Simulation summary

CHCHCHCCH(a) → CHCCHCHC(a) + H(a) on the Ru(101̄1) facet / rev-vdW-DF2 (remark: not checked against measurements) / ΔEr (each adsorbed species calculated separately) -0.40 eV
the reaction Mo(acac)2* + O* → Mo(CH3C(O)CC(CH3)O)(acac)* + OH* on Mo(110), acac: acetylacetonate / r2SCAN+rVV10//rev-vdW-DF2 (remark: this method puts whole depositions too far uphill) / ΔEr (each adsorbed species calculated separately) 0.57 eV